ordered In0.5Ga0.5P0.25Sb0.75 (P3m1, no. 156)
functional: PET-MAD-S 1.6 (machine-learned potential)
remark: without LO-TO splitting
highest Γ-point phonon frequency: 328 1/cm

ReNi5 (P-62m, no. 189)
functional: HSE06 hybrid DFT
remark: without LO-TO splitting
highest Γ-point phonon frequency: 285 1/cm

Pt2Au3 (R-3m), +1% biaxial strain in the (0001) plane
functional: DFT (PBEsol)
remark: without LO-TO splitting
highest Γ-point phonon frequency: 170 1/cm

CaNiAgSi2 (I-4m2)
functional: DFT (PBEsol)
remark: without LO-TO splitting
highest Γ-point phonon frequency: 403 1/cm